Relaxed structures from a DFT study of the reaction O-SiHMe2* + O3 → O-SiHMe(OOOMe)* (oxidant's insertion; following O-H* + SiH2Me2 → O-SiHMe2* + H2; the grafted Si is bonded to one O of the surface) on α-cristobalite SiO2(101) with 4.9 single silanols per nm²

They can include metastable forms and reference structures, such as a clean host or a free molecule. Learned potentials proposed many of the starting structures, and made any amorphous part.

A slab (C2H22O67Si33), relaxed in r2SCAN+rVV10 with the first 40 atoms held:
124
Lattice="12.8567 0 0 -2.0524 12.6918 0 0 0 25" pbc="T T F"
H 7.08 2.814 6
H 3.353 5.987 6
H -0.375 9.16 6
H 8.755 12.333 6
H 1.73 0.184 6.474
H 10.859 3.357 6.474
H 7.132 6.53 6.474
H 3.405 9.703 6.474
O 5.86 1.102 7.332
O 2.133 4.275 7.332
O 11.262 7.448 7.332
O 7.535 10.621 7.332
Si 6.589 2.542 7.355
Si 2.862 5.715 7.355
Si -0.866 8.888 7.355
Si 8.264 12.061 7.355
Si 2.254 0.295 7.843
O 9.267 0.518 7.774
Si 11.383 3.467 7.843
O 5.539 3.691 7.774
Si 7.656 6.64 7.843
O 1.812 6.864 7.774
Si 3.929 9.813 7.843
O 10.941 10.037 7.774
O 0 2.816 7.898
O 9.129 5.989 7.898
O 5.402 9.162 7.898
O 1.675 12.335 7.898
Si 5.232 0.017 8.345
O 2.383 1.84 8.29
Si 1.505 3.19 8.345
O 11.512 5.013 8.29
Si 10.634 6.363 8.345
O 7.785 8.186 8.29
Si 6.907 9.536 8.345
O 4.058 11.358 8.29
O 7.806 2.577 8.414
O 4.078 5.75 8.414
O 0.351 8.923 8.414
O 9.481 12.096 8.414
Si 9.103 1.719 8.849
Si 10.775 11.237 8.848
O 10.408 2.672 8.864
Si 5.38 4.894 8.851
O 6.681 5.85 8.862
Si 1.65 8.065 8.854
O 2.952 9.021 8.864
O -0.774 12.188 8.866
O 5.244 0.625 9.844
O 1.54 3.811 9.833
O 10.669 7.006 9.823
O 6.944 10.184 9.819
O 8.88 1.148 10.34
O 10.536 10.651 10.333
O 5.208 4.329 10.353
O 1.466 7.495 10.357
O 9.247 5.315 11.23
O 5.47 8.521 11.208
Si 4.607 0.413 11.311
O 0.074 2.173 11.267
Si 0.887 3.572 11.286
Si 10.012 6.741 11.266
Si 6.266 9.932 11.253
O 1.727 11.711 11.318
O -0.121 4.794 11.606
O 8.977 7.932 11.611
O 5.253 11.137 11.595
O 3.627 1.647 11.654
Si 9.4 1.334 11.861
Si 5.698 4.552 11.881
Si 1.941 7.704 11.891
Si 11.045 10.845 11.856
O 10.867 0.689 12.022
O -0.348 10.192 12.018
O 7.167 3.935 12.129
O 3.418 7.104 12.137
O 5.816 6.122 12.25
O -1.672 12.406 12.24
O 9.539 2.895 12.258
O 2.04 9.268 12.284
O 5.776 0.403 12.432
Si 12.397 1.091 12.352
O 2.042 3.591 12.417
Si 8.72 4.28 12.37
O 11.169 6.768 12.397
Si 4.966 7.487 12.355
O 7.421 9.924 12.388
Si 1.165 10.623 12.373
Si 8.742 9.064 12.744
O 8.366 0.564 12.834
Si 3.389 2.777 12.796
O 4.645 3.798 12.84
Si -0.363 5.908 12.754
O 0.9 6.916 12.85
O 10.008 10.069 12.833
Si 5.056 12.239 12.772
O 12.564 1.758 13.822
O 8.952 4.969 13.831
O 5.191 8.197 13.812
O 1.28 11.257 13.851
H 9.856 4.917 14.172
O -0.707 5.187 14.173
H 6.094 8.152 14.158
O 8.406 8.356 14.174
H 5.01 10.545 14.214
O 4.858 11.496 14.2
O 3.12 2.129 14.253
H 8.754 7.468 14.317
H -0.279 4.343 14.356
H 0.166 1.206 14.475
H 3.762 1.512 14.612
H 9.395 11.729 15.047
H 3.187 9.113 15.143
H 1.559 8.463 15.322
O -1.53 12.201 15.295
Si 1.526 10.907 15.426
C 2.247 9.231 15.683
C 10.152 11.568 15.814
H 10.331 10.501 15.939
H 2.28 12.04 15.997
O 0.057 10.799 16.239
O -0.516 12.141 16.287
H 2.433 9.048 16.743
H 9.853 12.036 16.752

A slab (C2H22O67Si33), relaxed in r2SCAN+rVV10 with the first 40 atoms held:
124
Lattice="12.8567 0 0 -2.0524 12.6918 0 0 0 25" pbc="T T F"
H 7.08 2.814 6
H 3.353 5.987 6
H -0.375 9.16 6
H 8.755 12.333 6
H 1.73 0.184 6.474
H 10.859 3.357 6.474
H 7.132 6.53 6.474
H 3.405 9.703 6.474
O 5.86 1.102 7.332
O 2.133 4.275 7.332
O 11.262 7.448 7.332
O 7.535 10.621 7.332
Si 6.589 2.542 7.355
Si 2.862 5.715 7.355
Si -0.866 8.888 7.355
Si 8.264 12.061 7.355
Si 2.254 0.294 7.843
O 9.266 0.518 7.774
Si 11.383 3.467 7.843
O 5.539 3.691 7.774
Si 7.656 6.64 7.843
O 1.812 6.864 7.774
Si 3.929 9.813 7.843
O 10.942 10.037 7.774
O 0 2.816 7.898
O 9.129 5.989 7.898
O 5.402 9.162 7.898
O 1.675 12.335 7.898
Si 5.232 0.017 8.345
O 2.383 1.84 8.29
Si 1.505 3.19 8.345
O 11.512 5.013 8.29
Si 10.634 6.363 8.345
O 7.785 8.186 8.29
Si 6.907 9.536 8.345
O 4.058 11.358 8.29
O 7.806 2.577 8.414
O 4.078 5.75 8.414
O 0.351 8.923 8.414
O 9.48 12.096 8.414
Si 1.648 8.063 8.849
Si 10.776 11.238 8.849
Si 9.109 1.721 8.85
O 10.408 2.679 8.863
Si 5.378 4.892 8.853
O 6.679 5.848 8.863
O 2.951 9.02 8.865
O -0.774 12.189 8.866
O 5.23 0.62 9.848
O 1.531 3.852 9.812
O 10.67 7.018 9.818
O 6.924 10.165 9.83
O 1.443 7.472 10.338
O 10.549 10.663 10.341
O 8.948 1.152 10.351
O 5.205 4.308 10.35
O 0.146 2.146 11.235
O 9.2 5.369 11.219
Si 4.617 0.43 11.331
Si 0.879 3.589 11.256
Si 9.997 6.778 11.257
O 5.459 8.575 11.318
Si 6.278 9.972 11.294
O 1.754 11.72 11.387
O -0.175 4.766 11.597
O 8.987 7.984 11.599
O 5.311 11.218 11.617
O 3.625 1.661 11.667
Si 9.453 1.39 11.873
Si 5.699 4.553 11.874
Si 1.943 7.662 11.864
Si 11.071 10.848 11.86
O -0.322 10.185 12.016
O 10.921 0.771 12.121
O 7.165 3.925 12.13
O 3.412 7.038 12.075
O 9.576 2.963 12.22
O 5.825 6.125 12.205
O 2.058 9.226 12.253
O -1.625 12.407 12.251
O 5.799 0.446 12.435
Si 12.476 1.108 12.371
O 2.047 3.656 12.366
Si 8.711 4.317 12.354
O 11.156 6.773 12.388
Si 4.939 7.467 12.383
O 7.457 9.968 12.401
Si 1.195 10.583 12.387
Si -0.388 5.897 12.736
O 8.399 0.656 12.843
Si 3.368 2.819 12.777
O 0.894 6.882 12.825
Si 8.765 9.093 12.762
O 10.044 10.084 12.847
Si 5.099 12.316 12.794
O 4.654 3.8 12.855
O -0.143 1.782 13.836
O 8.93 4.99 13.826
O 5.026 8.034 13.898
O 1.306 11.128 13.908
H 0.763 1.747 14.174
O 2.981 2.201 14.223
H 9.838 4.963 14.159
O -0.734 5.193 14.165
H 5.867 8.385 14.21
O 8.458 8.364 14.18
O 5.018 11.592 14.229
H -0.324 4.341 14.349
H 8.695 7.435 14.264
H 3.687 1.76 14.722
H 4.211 11.579 14.761
H 1.266 8.204 15.096
H 2.971 8.668 15.071
H 6.706 2.113 15.24
Si 1.517 10.612 15.442
O 5.094 0.951 15.46
C 2.014 8.847 15.566
C 6.308 1.467 16.024
O 2.847 11.428 16.106
H 7.003 0.653 16.224
H 0.329 11.001 16.223
O 4.47 0.105 16.41
H 2.106 8.554 16.614
H 6.087 2.043 16.921
